Sc2GaAl3 in No. 25 by HSE12s → calculated energy band gap 0.0 eV
K2OsO2Br3Cl in No. 42 by RS-DDH → calculated energy band gap 4.6 eV
Rb2PdF3Cl in No. 38, [001], [010] shear strain component = +6.75% by DFT-HSE06 → calculated energy band gap 3.7 eV
Mn3Rh in Pm-3m by GW (G₀W₀@PBE) → calculated energy band gap 0.0 eV
WMoGeSi3 in P4/mmm by DFT-HSE06 → calculated energy band gap 0.0 eV
TaNb3W2C3 in No. 156 by OFR2 → calculated energy band gap 0.0 eV
Ag2ZnSiS2Te2 in C2 by B3LYP → calculated energy band gap 1.7 eV
AgCuZnGeTe4 in No. 82, (001) biaxial strain, ε = +1.5% by DFT-HSE06 (remark: doubtful) → calculated energy band gap 0.4 eV
CdIn2S4 in I4/m by N12-SX → calculated energy band gap 2.6 eV; vs experiment: CdIn2S4 (spinel, Fd-3m): band gap = 2.3 eV
Cd2HgZnSeS3 in No. 25 by DFT-HSE06 → calculated energy band gap 1.6 eV
MgPb7SSe7 in No. 156 by DFT (LDA) (remark: doubtful: the cells may differ in a second way, such as a distortion that only some of them made, so their differences needn't come from the stated change) → calculated energy band gap 1.0 eV
Ir5Al3 in No. 65, fixed Pt5Al3 cell by WC → calculated energy band gap 0.0 eV
B3As2Sb in No. 119, (001) biaxial strain, ε = +1% by DD-RSH-CAM → calculated energy band gap 1.4 eV
Ga4Te3Se3 in P1, at 6 GPa by HISS → calculated energy band gap 2.1 eV
Ag2TaAsO6 in P-1, on the lattice of Ag2VAsO6 by AM05 → calculated energy band gap 1.6 eV
SrMgCu2Cd2 in No. 164 by DFT-PBEsol → calculated energy band gap 0.0 eV